First-principles data

compound; space group; functional; formation energy from the elements [eV per atom]
ScTiCN; P4/mmm; DFT-r2SCAN; -1.53
ilmenite-type NiMnO3; -; r2SCAN+U; -1.66